At the r2SCAN meta-GGA level, Ni$_{4}$SrP$_{3}$ [P4/mmm] shows a real relative permittivity (n² − k²) at 633 nm of -7.8 and an ε$_{2}$ at 633 nm of 11. According to r2SCAN meta-GGA, FeNi [P63/mmc] has a real relative permittivity (n² − k²) at 633 nm of -6.1 and an ε$_{2}$ at 633 nm of 19. At the r2SCAN meta-GGA level, Y$_{5}$NS$_{4}$ [I4/mmm] shows a real relative permittivity (n² − k²) at 633 nm of -5.3 and an ε$_{2}$ at 633 nm of 3.4. At the r2SCAN meta-GGA level, Cu$_{4}$Y$_{3}$La [P4/mmm] shows a real relative permittivity (n² − k²) at 633 nm of -2.7 and an ε$_{2}$ at 633 nm of 8.3. At the r2SCAN meta-GGA level, Ni6Pd2N [Fm-3m] shows a real relative permittivity (n² − k²) at 633 nm of -9.7 and an ε$_{2}$ at 633 nm of 23. According to r2SCAN meta-GGA, Pd$_{20}$Sr$_{3}$Si$_{6}$ [Fm$\bar{3}$m] has a real relative permittivity (n² − k²) at 633 nm of -6.3 and an ε$_{2}$ at 633 nm of 16. According to r²SCAN+rVV10, AlY$_{5}$Te$_{4}$ [I4/m] has a real relative permittivity (n² − k²) at 633 nm of 3.2 and an ε$_{2}$ at 633 nm of 8.6. At the r2SCAN meta-GGA level, AuSbS [P2$_{1}$3] shows a real relative permittivity (n² − k²) at 633 nm of -0.75 and an ε$_{2}$ at 633 nm of 11.